First-principles data

Crystal; Case; Method; Remark; Result
isolated Rh adatom on Cl-terminated Si(100)-(2×1) (one Cl per dimer atom); including any reaction with the surface; HSE06+D3(BJ)//r2SCAN+rVV10; "the same calculation in r2SCAN+rVV10 missed its lab check; an atom lies within the surface; it reacts with the surface, and a lower structure may well be missing"; binding energy against the free atom (positive if bound) 4.46 eV
amorphous SiO2 with 4.1 OH per nm²; "reaction O-H* + O-HfI3* → (O)2HfI2* + HI (later ligand exchange; following O-H* + HfI4 → O-HfI3* + HI; the grafted Hf is bonded to one O and one OH of the surface), 1.45 nm² cell"; HSE06-D3(BJ)//r2SCAN+rVV10; "r2SCAN+rVV10 missed its lab check on barriers; one patch of a glass that a learned potential made"; "activation barrier 0.60 eV; reverse barrier (from the adsorbed products) 0.36 eV; overall barrier (largest rise from any state to a later one, desorption included) 0.77 eV"
gas-phase reaction SnMe3(NSi2H6) → SnMe3 + NSi2H6; NSi2H6: disilylamido; a collision-limit estimate on ωB97M(2)//PBE0-D3(BJ); not checked against measurements; "log10 of an upper bound on the high-pressure rate constant in s⁻¹ (200 °C) -22.1; log10 of an upper bound on the high-pressure rate constant in s⁻¹ (300 °C) -14.9; log10 of an upper bound on the high-pressure rate constant in s⁻¹ (400 °C) -9.8"
conversion of the ring species cyclo[CH2CH2CH2CH2CH]* to cyclo[CH2CH2CH2CHCH]* with release of H* onto Mo(111); -; RPBE//rev-vdW-DF2; not checked against measurements; reaction energy (each species adsorbed separately) -0.36 eV
clean W(110); "tetrakis(dimethylamido)hafnium adsorbed on a full inhibitor layer of pyridine (bound by pyridine → C5H4N* + ½ H2; 4.7 per nm²), 1.48 nm² cell, gas at 10 Pa"; transition-state theory on r2SCAN+rVV10; "not checked against measurements; with estimated vibrations"; log10 of the equilibrium fractional coverage by the intact molecule, ignoring reactions (250 °C) -9.5
amorphous In-Ga-Zn oxide (In:Ga:Zn = 1:1:2); "Ga atom (bonded to 4 O; 3.46 Å from the defect) at an O vacancy (charge +2; the missing O was bonded to 2 In and 2 Zn; nearest metals In at 2.0 Å, Zn at 2.4 Å, In at 2.5 Å, Zn at 3.2 Å and Zn at 3.3 Å)"; HSE06 on r2SCAN geometries; "such values missed their lab check; a learned potential made the glass; includes a lasting rearrangement of the glass"; quadrupole coupling C_Q of ⁷¹Ga 31.2 MHz
free pair of neutral silicon and cesium atoms; lowest electronic state found, head-on collision, by centre-of-mass energy; scalar-relativistic CCSD(T); not checked against measurements; "distance of closest approach (at 1 eV) 2.311 Å; distance of closest approach (at 3 eV) 2.068 Å; distance of closest approach (at 10 eV) 1.758 Å; distance of closest approach (at 30 eV) 1.463 Å; distance of closest approach (at 100 eV) 1.123 Å; distance of closest approach (at 300 eV) 0.822 Å"
gas-phase dissociation V(OiPr)2 → V(OiPr) + OiPr; -; B2GP-PLYP-D3(BJ)//ωB97X-D3(BJ); not checked against measurements; bond dissociation energy at 0 K 5.03 eV
MeNH2 adsorbed on hydroxylated anatase TiO2(001), with 4.7 terminal OH per nm²; coverage 0.78 per nm², intact; RPBE-D3//r2SCAN+rVV10; "not checked against measurements; the real surface's reconstruction is left out; at best metastable, as a reacted form is lower in r2SCAN+rVV10"; adsorption energy (negative if bound) -0.94 eV
a-InGaO (In:Ga = 3:1); "Ga atom (bonded to 4 O; 3.44 Å from the defect) at interstitial H (charge +1; as a hydroxyl; nearest metals In at 2.4 Å, Ga at 2.6 Å, In at 2.7 Å, In at 2.9 Å and Ga at 3.2 Å)"; r2SCAN; "not checked against measurements; a learned potential made the glass; without the cell's charged background, about 0.2 eV higher per unit of positive charge; with the core hole its sign may differ"; "initial-state Ga 1s binding-energy shift (relative to its element's mean in the defect-free film) -0.04 eV; initial-state Ga 1s binding-energy shift (relative to the same atom without the defect) 0.06 eV"
cleavage of NH* to H* + N* on Ru(0001) predosed to a coverage of 9.8 NH/nm²; 1.02 nm² cell; optB88-vdW//rev-vdW-DF2; "the same calculation in rev-vdW-DF2 missed its lab check on clean surfaces' barriers; the layer rearranges into a higher form than its reference, and a lower one may exist"; "activation barrier from the adsorbed reactant 1.19 eV; reverse activation barrier from the separately adsorbed products 0.78 eV; energy of the transition state less that on the clean surface, both relative to the gas 1.21 eV"
substitutional As at the Si site 4.4 Å below the Co/Si-terminated CoSi(100) surface; -; RPBE on rescaled rev-vdW-DF2 geometries; "the same calculation in rev-vdW-DF2 missed its lab check on pure metals; the clean slab may be magnetic"; substitution energy (As taken from gaseous AsH3 minus 3/2 H2, Si returned to solid Si) 1.09 eV